When Ta2Ni5Pd5 (Pmmm) is calculated with r²SCAN, the cell length a is 3.717 angstrom, the lattice constant b is 3.849 angstrom, the c is 11.31 angstrom, the ρ_calc is 12.19 g/cm^3, the average nearest-neighbor distance is 2.621 angstrom and the shortest bond length from Ta to its first coordination sphere is 2.550 angstrom.
When graphite (carbon) (P6_3/mmc) is calculated with vdW-DF3-opt2, the calculated band gap is 0.00 eV. In the lab, C (P63/mmc) shows a band gap of 0.0 eV (graphite, 0 K).
When La2PdGa3 (Fmmm) is calculated with r²SCAN, the calculated band gap is 0.00 eV.
When FeRh4ZnIn2 (P4/mmm) is calculated with HSE12, the calculated band gap is 0.00 eV.
We ran r²SCAN on CaPtAs2 (Cmcm) (on the lattice of BaPtAs2) and found that its calculated band gap is 0.00 eV.
When Pb2CuFeO3S (P4/nmm) is calculated with PBEsol (remark: doubtful: a reported test of magnetic order or of stability may not show what is said of it), the magnetization M is 0.52 μB per atom.
We ran PET-MAD-S 1.6 (machine-learned potential) on RuPd3Ge4 (Pm) (+3% biaxial strain in the (001) plane, other dimensions held) and found that its energy relative to the unstrained structure is 23.64 meV atom⁻¹ and its average of the two in-plane principal stresses (tension taken as positive) is 7.509 GPa.
When Ti2Rh2In (P4/mbm) is calculated with r²SCAN, the calculated band gap is 0.00 eV.
When CsRbIrCl4Br2 (I-4m2) (+1.2% biaxial strain in the (001) plane) is calculated with PBEsol, the magnetization M is 0.11 μB per atom.
When C6H4N2S4 (P2_1/c) is calculated with vdW-DF2, the photon energy at which the absorption coefficient reaches 10 μm⁻¹ is 0.369 eV, the reflectance at 589 nm is 20.20 %, the optical constant n at 589 nm is 1.568, the optical constant k at λ = 589 nm is 1.125, the optical constant n at 193 nm is 1.433 and the optical constant k at λ = 193 nm is 0.460.
When PtBiSe (Pmn21) (+1.5% shear strain between [001] and [100]) is calculated with r²SCAN, the average nearest-neighbor distance is 2.644 angstrom, the shortest bond length from Pt to its first coordination sphere is 2.594 angstrom and the largest Pt–ligand distance in the first coordination shell is 2.749 angstrom.
When Sc5Ag4Cd (P4/mmm) is calculated with HSE06, the arithmetic mean of the Voigt and Reuss shear moduli is 36.53 GPa, the Hill-averaged Young's modulus is 95.10 GPa, the elastic stiffness coefficient c11 is 114.2 GPa, the elastic stiffness coefficient c12 is 65.59 GPa, the elastic stiffness coefficient c13 is 67.09 GPa and the elastic stiffness coefficient c33 is 94.49 GPa.
When Sc4In2GaN7 (I4mm) (+1.6% uniaxial strain along [001]) is calculated with r²SCAN, the mean lateral strain ε_lat is -0.431 %.
We ran HSE06+BSE on PbTe (P63/mmc) (+1% uniaxial strain along [0001]) and found that its median energy of optical excitations is 2.412 eV.
We ran r2SCAN+rVV10 on ordered W0.5Mo0.5Se0.25Te1.75 (P3m1) (+2% uniaxial strain along [1-100]) and found that its cell length a is 3.565 angstrom, its c is 28.05 angstrom, its ρ_calc is 8.338 g/cm^3, its average nearest-neighbor distance is 2.696 angstrom, its shortest bond length from Se to its first coordination sphere is 2.573 angstrom and its largest Se–ligand distance in the first coordination shell is 2.591 angstrom.
We ran r2SCAN+SOC on Cd4PbTe5 (R-3m) and found that its calculated band gap is 0.00 eV.
When TiW2TaSi4 (Pmm2) is calculated with PBEsol, the atomic volume is 14.7 Å^3/atom.
When Li2MoS4 (I-42m) is calculated with r2SCAN+rVV10, the orientationally averaged effective hole mass (harmonic average) is 1.419 mₑ.
When WGeO4 (Pnna) (+2% biaxial strain in the (001) plane) is calculated with HSE06, the calculated band gap is 2.13 eV.
When Na3TeF (Pm-3m) (+1% biaxial strain in the (001) plane) is calculated with PBEsol, the orientationally averaged effective hole mass (harmonic average) is 0.770 mₑ, the energy relative to the unstrained structure is 0.612 meV atom⁻¹ and the average of the two in-plane principal stresses (tension taken as positive) is 0.654 GPa.
We ran PBEsol on CaV7O12 (Im-3) and found that its calculated band gap is 0.00 eV.
We ran LDA on Sn2SiSSe5 (P3m1) and found that its atomic volume is 22.8 Å^3/atom.
We ran r²SCAN on Na4K2I5Cl (C2/m) (+3.6% shear strain between [010] and [001]) (remark: doubtful: the cell may not be fully relaxed) and found that its energy relative to the unstrained structure is 1.147 meV atom⁻¹.
When rock-salt gallium(II) telluride (Fm-3m) is calculated with PET-MAD-S 1.6 (machine-learned potential), the arithmetic mean of the Voigt and Reuss shear moduli is 29.07 GPa, the Hill-averaged Young's modulus is 74.24 GPa, the elastic stiffness coefficient c11 is 99.96 GPa, the elastic stiffness coefficient c12 is 33.11 GPa, the elastic stiffness coefficient c44 is 26.49 GPa and the polycrystalline Poisson's ratio ν (Hill average) is 0.277.
When CdSnBi2 (Fm-3m) is calculated with PET-MAD-S 1.6 (machine-learned potential), the heat of formation is 0.23 eV atom⁻¹.
When Mo2Au (I4/mmm) is calculated with OFR2 (remark: doubtful: it includes the strain energy of another functional's geometry), the heat of formation is 0.26 eV atom⁻¹.
We ran r²SCAN on ZrCuSiP (P4/nmm) and found that its density of states within about 0.2 eV of the Fermi energy is 0.158 states/eV per atom.
When PbNb2O6 (lead niobate) (Pmma) (on the lattice of BaNb2O6) is calculated with r²SCAN, the median energy of optical excitations is 5.764 eV.
When NbVI6 (P-31m) is calculated with HSE06+D3(BJ), the maximum atom-resolved spin moment is 2.552 μ_B.
When ordered Fr2PdSb0.25P0.75 (Imm2) is calculated with PBEsol, the heat of formation is -0.28 eV atom⁻¹.
When NiTi (P31m) (at 2 GPa) is calculated with PBEsol, the volume change is -1.168 %.
We ran LAK on Ge2ZnO3 (P2_1/m) (on the lattice of Sn2ZnO3) and found that its orientationally averaged effective hole mass (harmonic average) is 2.656 mₑ.